According to GGA-PBE, CaPbTe<sub>2</sub> (space group P4/mmm, #123) (+2.4% (001) biaxial strain, out-of-plane dimension fixed) (remark: doubtful) has an average high-frequency dielectric constant of 14.83. At the r²SCAN level, HfZrW<sub>2</sub>P<sub>4</sub> (space group Pmm2, #25) (-0.75% equibiaxial strain in (010)) shows an atomic volume of 16 A^3/atom. According to Stillinger-Weber (force field), Cd<sub>2</sub>Zn<sub>6</sub>S<sub>6</sub>TeSe (space group Pm, #6) (+2% equibiaxial strain in (100)) has a ΔE vs. the undeformed cell of 8.023 meV per atom and a mean biaxial stress (tension positive) of 2.757 GPa. According to GGA-PBEsol, Ti<sub>3</sub>VC<sub>2</sub>N<sub>2</sub> (space group R3m, #160) (-3% equibiaxial strain in (0001)) has an electronic DOS in a window of about ±0.2 eV centered on the Fermi energy of 0.392 states/eV per atom, a ΔE vs. the undeformed cell of 33.70 meV per atom and a mean biaxial stress (tension positive) of -19.72 GPa.